First-principles data

- CuKTe [P6₃/mmc]: r²SCAN+rVV10 enthalpy of formation -0.69 eV per atom
- C₆N₁₂Na₃PbTi₂ [R3]: r²SCAN (remark: the magnetic order is undecided) maximum on-site magnetic moment 0.47 μ_B, magnetic polarization J 0.04 T, absolute value of the spin polarization at EF 100 %, energetic preference for ferromagnetism over the lowest-lying alternative ordering 6 meV per magnetic atom
- As₃MoNi₃ [Pbam]: r²SCAN ρ_calc 8.26 g/cc, decomposition energy ΔEd (compound minus competing phases) 38 meV atom⁻¹, cohesive energy 4.30 eV per atom, N(EF) 0.39 per eV per atom
- (211)-oriented AgFKNO₃ surface [P2₁2₁2₁]: r²SCAN surface energy 0.23 J m-2